Computed values

- HgCdSTe in P3m1: PBE+D4 E$_f$ -0.26 eV/atom
- CaAg4Cd2Sn in R-3m: PBE E$_f$ -0.12 eV/atom
- EuGeP$_2$ in P3m1: PET-OMat-S (machine-learned potential) E$_f$ -0.27 eV/atom
- W$_2$MoGeSi$_5$ in I4mm: PBEsol E$_f$ -0.43 eV/atom
- FePtNi in Imm2: PBE+rVV10L (remark: doubtful: it includes the strain energy of another functional's geometry) E$_f$ -0.16 eV/atom
- InB$_3$P$_2$Sb$_2$ in R3m: PBEsol (remark: doubtful: it includes the strain energy of another functional's geometry) E$_f$ 0.22 eV/atom
- δ-WN in P-6m2: PBEsol E$_f$ -0.28 eV/atom; vs experiment: formation enthalpy -24.5 kJ/mol (δ, WC-type, 298 K)
- AlB$_3$N$_3$P in P3m1: PBE+D3(BJ) E$_f$ -0.17 eV/atom
- ScV in R$\bar{3}$m: r2SCAN (remark: doubtful: it includes the strain energy of another functional's geometry) E$_f$ 0.46 eV/atom
- Li$_3$As in P6$_3$/mmc: PBE E$_f$ -0.72 eV/atom; vs experiment: formation enthalpy -340 kJ/mol, or -0.881 eV/atom
- ordered AuCl$_{0.5}$I$_{0.5}$ in P3m1: PET-MAD-S 1.6 (machine-learned potential) E$_f$ 0.04 eV/atom
- MgZn$_5$S$_6$ in P3m1: LDA E$_f$ -0.99 eV/atom